According to rev-vdW-DF2 on r2SCAN+rVV10 geometries, the reaction Si-O + H2 → Si-H + H-O of one molecule with one Si-O bond in densified SiO2 glass (search over bonds of this kind, lowest result) (remark: barely checked against measurements; the glass is a bond-switching model; probably about 0.2 eV too low, to judge by coupled cluster on molecules) has a reaction barrier measured from the free molecule and the empty glass of 1.80 eV.